Simulation summary

Co$_3$Mo$_2$Al in P4/mmm
functional: PBEsol
lowest ω$_{opt}$(Γ) (< 0 if imaginary): 119.5 cm^-1

Co2B in P63/mmc
functional: LDA
calculated E$_{gap}$: 0.00 eV
experimental value: Co2B (I4/mcm): band gap 0 eV (a metal, no gap)

bismuth iridate pyrochlore, -0.75% biaxial strain in the (111) plane
functional: PET-OMAD-S (machine-learned potential)
energy relative to the unstrained structure: 1.500 meV/atom
average in-plane stress (tensile positive): -2.594 GPa

36H-SiC in P3m1, -2.25% biaxial strain in the (0001) plane, other dimensions held
functional: PBEsol
calculated min. direct gap: 2.805 eV
experimental value: unstrained SiC (cubic, F-43m): smallest direct gap 6.0 eV (300 K)